DFT results

HSE06, with r2SCAN's spin-orbit correction gives BiS3Sb (space group Pnma, #62) a calculated photodiode band gap of 1.31 eV. HSE06, with r2SCAN's spin-orbit correction gives RbIn3S5 (space group P2/m) (wavelength: 355, thickness: 2000, diameter: 50, bias: 3, gap: HSE06, bands: hse06) a calculated photodiode band gap of 2.11 eV. HSE06, with r2SCAN's spin-orbit correction gives AgCs5Se27Ti6 (space group P31c, #159) a calculated photodiode band gap of 1.29 eV. HSE06, with r2SCAN's spin-orbit correction predicts that Ag3HgI3 (space group C2/m, #12) has a calculated photodiode band gap of 2.17 eV. HSE06, with r2SCAN's spin-orbit correction gives edgarbaileyite (Hg6O7Si2) a calculated photodiode band gap of 2.37 eV. HSE06, with r2SCAN's spin-orbit correction predicts that BrScSe (space group Pmmn, #59) has a calculated photodiode band gap of 2.29 eV. HSE06, with r2SCAN's spin-orbit correction gives MgZrN2 (space group I41/amd) a calculated photodiode band gap of 1.57 eV. HSE06, with r2SCAN's spin-orbit correction gives Ge4O9Sr (space group P321, #150) a calculated photodiode band gap of 5.22 eV. HSE06, without spin-orbit coupling gives Al2S5Zn2 (space group P21, #4) a calculated photodiode band gap of 4.30 eV. HSE06, with r2SCAN's spin-orbit correction gives CeO5Te (space group C2/c, #15) a calculated photodiode band gap of 3.03 eV. HSE06, with r2SCAN's spin-orbit correction predicts that In3S5Tl (space group C2/m, #12) has a calculated photodiode band gap of 2.50 eV. HSE06, with r2SCAN's spin-orbit correction gives hexagonal GaTe (space group P63/mmc, #194) a calculated photodiode band gap of 0.80 eV. HSE06, with r2SCAN's spin-orbit correction predicts that AgCuHgSiS4 (space group I-4) has a calculated photodiode band gap of 1.44 eV. HSE06, with r2SCAN's spin-orbit correction gives CeLi8O6 (space group R-3, #148) (wavelength: 210, thickness: 2000, diameter: 80, bias: 5, gap: HSE06, bands: semilocal) a calculated photodiode band gap of 4.64 eV. HSE06, with r2SCAN's spin-orbit correction gives ClSSr (space group Cmce, #64) (wavelength: 355, thickness: 2000, diameter: 50, bias: 3, gap: HSE06, bands: semilocal) a calculated photodiode band gap of 3.02 eV. HSE06, with r2SCAN's spin-orbit correction predicts that CuZn2InSe4 (space group I-42m) has a calculated photodiode band gap of 1.38 eV.